Calculated properties

According to HSE06 hybrid DFT, Cd6SeTe5 (No. 65) has a computed bandgap of 0.00 eV.